LAK with a full core hole on r2SCAN geometries run on amorphous In-Ga oxide (In:Ga = 1:1), O atom (neighbours Ga at 1.90 Å (which has 4 O), Ga at 1.96 Å (4 O), In at 2.13 Å (5 O)), defect-free, quenched sample 8, 1 eV broadening, energy scale calibrated to ZnO's measured peak (remark: not checked against measurements; a learned potential made the glass) finished: peak cross-section of the O K-edge absorption (1st of 2 peaks) = 1.00 Mb, peak cross-section of the O K-edge absorption (2nd of 2 peaks) = 1.16 Mb
PBEsol + harmonic transition-state theory on rescaled r2SCAN geometries and vibrations run on OsAl (Pm-3m), P migration by the interstitial mechanism, under 1 bar each of PH3 and H2, as if the solution stayed dilute and no compound formed (remark: not checked against measurements) finished: log10 of the permeability in atoms/(m s) (100 °C) = -30.0, log10 of the permeability in atoms/(m s) (400 °C) = -6.3, log10 of the permeability in atoms/(m s) (800 °C) = 4.8
LC-ωPBE-D3(BJ)/SMD//B3LYP-D4 run on cleavage of Si(SiH3)(OH)2-H at the Si-H bond by HF in the presence of H3O⁺ in aqueous solution, as a model of silicon, associative route in 1 M pre-associated etchant with 3 extra explicit solvent waters, an alternative to the lowest-lying route located (remark: this method missed its lab check) finished: Gibbs energy barrier at 25 °C (largest rise from the reactants or any minimum reached first) = 76.1 kJ/mol
RPBE//r2SCAN+rVV10 run on uncovered Co(0001) surface, reaction AlMe2(OiPr) → AlMe(OiPr)* + Me* (dissociative adsorption), lateral cell area of 0.84 nm² (remark: r2SCAN+rVV10 missed its lab check on barriers; a higher saddle may lie on the way; the saddle covers only a later part of the step; the saddle covers only part of the step) finished: reverse barrier = 0.17 eV
LDA on r2SCAN+rVV10 geometries run on orthorhombic (Pca2_1) HfO2(111) ferroelectric capacitor with Ru(0001) electrodes at zero bias, 6 cation planes thick, hcp Ru strained to fit the film, abrupt single-domain model, polarization counted from cubic fluorite, with 1/2 F added for each outermost cation at its top interface, polarized toward the top interface (remark: not checked against measurements; includes any change in the interface's reconstruction) finished: energy change from the stoichiometric interface (relative to F2 at 0 K, uncorrected) = -3.71 eV per F added
r2SCAN molecular dynamics run on free-standing single-layer hexagonal BN, one impact of a neutral 35 eV Ar atom, incident along the normal, aimed at a point 0.1 Å from the middle of the widest gap between the top atoms, on a line that passes 1.35 Å from N at the top and 1.38 Å from B at the top, slab at 0 K, at the moment of the greatest force on the projectile (remark: one trajectory, not a mean) finished: force on the projectile = 27.3 eV/Å, distance from the projectile to the nearest B atom = 1.81 Å, depth of the projectile (below the host's highest atom, negative above it) = -1.03 Å, kinetic energy of the projectile = 15.55 eV
optB88-vdW//rev-vdW-DF2 run on reaction Cu(P(CH3)3)(acac)* → Cu(P(CH3)3)* + acac* on Al-terminated θ-CuAl2(001) precovered with 15.9 Al per nm², 1.83 nm² cell, acac: acetylacetonate (remark: the same calculation in rev-vdW-DF2 missed its lab check on clean surfaces' barriers; the saddle has no imaginary mode on a rigid slab; it binds differently on the clean surface; the clean surface's value is doubtful) finished: energy of the transition state less that on the clean surface, both relative to the gas = 0.84 eV
LAK on r2SCAN geometries run on a-Ga2O3, H atom (of a hydroxyl; nearest O at 1.035 and 1.44 Å; its O has Ga at 1.89 Å (which has 4 O), Ga at 2.00 Å (4 O)) at an O vacancy holding two H (charge +2; as one H on metal and a hydroxyl; the missing O was bonded to 3 Ga; nearest metals Ga at 1.8 Å, Ga at 1.8 Å, Ga at 2.3 Å, Ga at 2.9 Å and Ga at 3.3 Å) (remark: such values missed their lab check, which had only other elements; a learned potential made the glass) finished: quadrupole coupling C_Q of ²H = 0.122 MHz, field-gradient asymmetry η = 0.17
r²SCAN run on GaN (gallium(III) nitride), Na atom occupying a Ga lattice site (Na_Ga), charge -2, C3v symmetry, local vibrational mode: the 2nd highest of 7, mostly of atoms other than the defect's Na (remark: may lie within the host's longitudinal optical band) finished: harmonic wavenumber = 771 cm-1
transition-state theory on r2SCAN+rVV10 with rev-vdW-DF2's prefactor run on single lead adatom on a bare RuAl(110) surface (remark: this method missed its lab check on barriers; the program warned about an electronic state; the slab's magnetism may be an artefact; the prefactor is assumed, and may be tenfold off) finished: rate per path of hopping in the easiest direction (25 °C) = 1500 s⁻¹, rate per path of hopping in the easiest direction (100 °C) = 110000 s⁻¹, rate per path of hopping in the easiest direction (250 °C) = 1.6e+07 s⁻¹, rate per path of hopping in the easiest direction (400 °C) = 2.4e+08 s⁻¹
ωB97M-V//ωB97X-D3(BJ) (ωB97X-V for some structures) run on gas-phase reaction MoO2(acac)2 + SiH3NHSiH3 → MoO2(N(SiH3)2)(acac) + Hacac, second reactant: a molecular model of an imide bridge; surface modeled: silicon nitride; Hacac: acetylacetone (enol), acac: acetylacetonate (remark: not checked against measurements; the saddle lies below the separated products) finished: activation enthalpy at 298 K (from separated reactants, singlet path) = 17.0 kJ/mol
LC-ωPBE-D3(BJ)/SMD//B3LYP-D4 run on aqueous-phase scission of the silicon–oxygen bond in Si(OH)F2-OSiH3 (a molecular model for SiO2) by HF, 2 extra explicit H2O, [etchant] = 1 M, associative pathway (remark: this method missed its lab check; the change with temperature is unreliable) finished: log10 of the Eyring rate per bond in s⁻¹ (80 °C, 1 mol/L of etchant) = 5.3
r2SCAN ΔSCF on HSE06 geometries run on amorphous ZrO2 on an amorphous Al2O3 substrate, Al atom (bonded to 4 O at 1.74 to 1.81 Å; 2.8 Å from the defect's centre; 1.7 Å into the amorphous Al2O3 from the interface) at an O vacancy (charge 0; 0.9 Å into the amorphous Al2O3 from the interface) in a stack (remark: atoms' shifts narrowly missed their lab check; one small model of the interface; includes a wider rearrangement of the stack; the frozen core made Al's shifts 12% off in test molecules) finished: core-level Al 2p binding-energy shift (relative to the same atom without the defect) = 0.05 eV
GGA-PBEsol run on amorphous SiO2 with 4.1 OH per nm², band of the bend of OH bonded to Hf and Si (one mode per cell) at the reacting site after the step O-H* + O-Hf(OMe)3* → (O)2Hf(OMe)2* + MeOH (earlier: Hf(OMe)4 monomer binds at O-H and loses OMe as MeOH), 1.5 nm² cell (remark: such values missed their lab check in r2SCAN+rVV10; one small patch, and a learned potential made the glass; the product may have lower forms) finished: harmonic wavenumber = 1025 cm-1
HSE06 ΔSCF on r2SCAN+rVV10 geometries run on clean (-111) face of HfO2 in the monoclinic phase, C atom (in C6H4N3; bonded to H and 2 C; one of 4 alike) of reacted benzotriazole (split into C6H4N3 (on Hf) and H (on O)), θ = 0.76 nm⁻² (remark: not checked against measurements; other products may be lower) finished: core-level C 1s binding-energy shift (relative to C bonded to H and 2 C in gaseous benzotriazole, a mean over 4 such atoms) = -0.84 eV
PBE0-D3(BJ) on r2SCAN+rVV10 geometries run on amorphous GeS2, reaction S-S + NH3 → S-NH2 + H-S of one molecule with one S-S bond, mean over 3 typical bonds (remark: barely checked against measurements; a learned potential made the glass; probably about 0.2 eV too low, to judge by coupled cluster on molecules; many such bonds gave no path; at some sites it includes a lasting rearrangement of the glass) finished: transition-state energy (relative to the free gas and the empty glass) = 1.85 eV
DFT-LDA run on Ruddlesden-Popper-type Sr4Hf3O10, (001)-oriented film under +2% biaxial strain, space group P21/c (remark: not checked against measurements; the Ruddlesden-Popper cell can't hold tilts that may lower it) finished: strain energy relative to the stress-free cell = 162.9 meV per formula unit, mean in-plane stress (positive if tensile) = 5.6 GPa
HISS run on hexagonal lanthanum(III) oxide, Sn atom occupying a La lattice site (Sn_La), spin magnetic moments of 0 and 1 μB in charge states +1 and 0, respectively, metastable in charge state 0 (remark: one charge is never the lowest (negative U)) finished: mass-weighted displacement ΔQ between the charge states (+1/0) = 7.67 amu^½ Å, largest displacement of an atom between the charge states (+1/0) = 0.73 Å
B3LYP-D4/C-PCM run on the aqueous cleavage of the Si-O bond of SiF3-OAl(OH)3⁻ (a cluster model of a silicate of Al) by H3PO4, 3 further explicit waters, etchant at 1 mol/L, associative path (remark: this method missed its lab check; the metal has fewer neighbors than in many solids, so may react far more easily than its film; the metal may hold too few waters; forms with a further bridge, which can be much lower, were left out) finished: Gibbs energy rise at 25 °C (between the two points that set ωB97M-V's barrier) = 44.8 kJ/mol
GGA-PBEsol run on β-Si3N4(0001) covered with NH2 (6.0 nm⁻²) and NH (6.0 nm⁻²), band of the wag of NH2 bonded to Hf and Si (mixed with the Si-N stretch of NH bonded to Hf and Si; the higher in wavenumber of 2 such; 2 modes per cell) at the reacting site after the step N-H* + N-HfCl3* → (N)2HfCl2* + HCl (earlier: HfCl4 binds at N-H and loses Cl as HCl), A_cell = 1.5 nm² (remark: not checked against measurements; another conformer than in r2SCAN+rVV10; the product may have lower forms; rough, from few k-points) finished: infrared intensity (per cell, summed over both in-plane directions) = 1000 km/mol
binary-encounter-Bethe (BEB) theory on G0W0 levels//ωB97X-D3(BJ) run on gaseous Ni(CO)2(PH3), name: dicarbonyl(phosphine)nickel (remark: not checked against measurements) finished: total electron-impact ionization cross section at 50 eV = 13.7 Å², total electron-impact ionization cross section at 70 eV = 15.0 Å², total electron-impact ionization cross section at 100 eV = 15.3 Å², total electron-impact ionization cross section at 200 eV = 13.3 Å², total electron-impact ionization cross section at 500 eV = 8.60 Å², total electron-impact ionization cross section at 1000 eV = 5.46 Å²
HSE06 ΔSCF run on amorphous HfO2 on an amorphous InGa3Zn2O8 substrate, O atom (bonded to 1 H at 0.96 Å, 1 Ga at 1.85 Å and 1 In at 2.34 Å; bonded to the added H; 3.4 Å into the amorphous InGa3Zn2O8 from the interface) at C on O's site with added H (charge +7; 2.9 Å into the amorphous InGa3Zn2O8 from the interface) in a stack (remark: atoms' shifts narrowly missed their lab check; one small model of the interface; includes a wider rearrangement of the stack; an unsure alignment; atoms move off their sites) finished: core-level O 1s binding-energy shift (relative to the mean line inside the amorphous InGa3Zn2O8 without the defect) = 2.74 eV
transition-state theory on RPBE with r2SCAN+rVV10's prefactor run on Au/Ir(111) (single adatom, 3% biaxial tensile strain) (remark: not checked against measurements) finished: rate per path of hopping in the easiest direction (25 °C) = 3.4e+09 s⁻¹, rate per path of hopping in the easiest direction (100 °C) = 1.1e+10 s⁻¹, rate per path of hopping in the easiest direction (250 °C) = 4.3e+10 s⁻¹
binary-encounter-Bethe (BEB) theory on G0W0 levels//ωB97X-D3(BJ) run on gaseous BMeBr, name: bromo(methyl)boron (remark: not checked against measurements) finished: electron energy at the peak of the ionization cross section = 64 eV
PBEsol on rescaled r2SCAN geometries run on Mo (molybdenum) (Im-3m, No. 229), pair of nitrogen interstitials, periodic simulation cell of 108 sites (remark: not checked against measurements; the interaction reaches far, so further shells and periodic images may matter) finished: binding energy (of the most stable configuration found, positive if they attract) = 0.325 eV
r2SCAN molecular dynamics run on SiC (P63mc), recoiling C atom, 4H polytype, on one of the polytype's inequivalent sites, bonded to 4 Si, 192-atom cell at 0 K, kicked about 3° off the line of one of its bonds, away from that neighbour, 68° from pointing at a bonded neighbour, 112° from the c axis, on a line that passes 1.6 Å from the Si atom 3.2 Å ahead, one trajectory after a recoil of 22.6 eV finished: kinetic energy of the struck atom (at 2.36 fs) = 20.98 eV, kinetic energy of the struck atom (at 3.55 fs) = 19.59 eV, kinetic energy of the struck atom (at 4.77 fs) = 18.05 eV, kinetic energy of the struck atom (at 7.33 fs) = 14.42 eV, kinetic energy of the struck atom (at 10.92 fs) = 9.06 eV, kinetic energy of the struck atom (at 16.38 fs) = 5.94 eV
TASK run on interstitial hydrogen near the interfaces of a ZrO2/SiO2 bilayer dielectric on Si(001), depth 1.0 Å into a-ZrO2 from the second SiO2–ZrO2 interface (interface 3), q = +1: 1 O neighbours, q = -1: 2 Zr neighbours (remark: one site in one model; one charge is only metastable; the H stays a proton, with its electrons on the stack's own atoms; the same calculation in HSE06 missed its lab check) finished: transition level above valence band of Si (+1/0) = 1.71 eV
r2SCAN+rVV10 run on Ge(100)-(2×1), with one H on each dimer atom, after replacing 3.1 H per nm² by Cl, 1.28 nm² cell (remark: from a provisional projection) finished: mean ICOHP of the intact back bonds to Ge before the modification (surface Ge bonded to 1 Cl of the added atoms) = -5.08 eV, mean ICOHP of the intact back bonds to Ge after the modification (surface Ge bonded to 1 Cl of the added atoms) = -5.04 eV
r2SCAN-D4/SMD//B3LYP-D4 run on aqueous cleavage of the Si-Si bond of SiHF-Si on an edge of a ten-atom cage cut from silicon and capped with H, as on a (100) face (a cluster model of silicon) by acid hydrolysis with H3O⁺, 3 extra explicit H2O, [etchant] = 1 M, associative pathway (remark: this method missed its lab check; probably too high, as the hydronium must stay beside the bond) finished: Gibbs energy barrier at 25 °C (largest rise from the reactants or any minimum reached first) = 148.1 kJ/mol, log10 of the Eyring rate per bond in s⁻¹ (25 °C, 1 mol/L of etchant) = -13.2
LAK on r2SCAN geometries run on gallium zinc oxide (amorphous, 1 Ga per 2 Zn), Zn atom (bonded to 5 O; to 4 O without the defect; 3.50 Å from the defect) at an O vacancy holding one H (charge -1; as H on metal; the missing O was bonded to 1 Ga and 3 Zn; nearest metals Ga at 1.8 Å, Zn at 2.1 Å, Zn at 2.2 Å, Zn at 2.8 Å and Zn at 3.2 Å) (remark: such values missed their lab check; a learned potential made the glass; metals trap two of the electrons, and in HSE06 such forms are almost never as stable as charge +1) finished: quadrupole coupling C_Q of ⁶⁷Zn = -17.9 MHz
HSE06 (relaxed in HSE06) run on F on O's site in amorphous Ga-Zn oxide (Ga:Zn = 5:1), at an O site originally bonded to Ga at 1.84 Å, Ga at 1.88 Å, Ga at 1.90 Å (remark: a learned potential made the glass; not checked against measurements; one site in one model) finished: reaction energy of filling the O vacancy (negative if favourable) (from ½F2, charge 0 when empty and +1 when filled, Fermi level at the conduction band minimum) = -3.90 eV, reaction energy of filling the O vacancy (negative if favourable) (from ½F2, charge +2 when empty and +1 when filled, Fermi level at the conduction band minimum) = -5.40 eV
rev-vdW-DF2 run on Zn4 cluster adsorbed on clean InP(110), minimum-energy configuration found, non-reacted with the surface (remark: the same calculation in r2SCAN+rVV10 missed its lab check; the intact adatom is only metastable; the flat form isn't level) finished: binding energy per atom against isolated adatoms (positive if bound) = -0.02 eV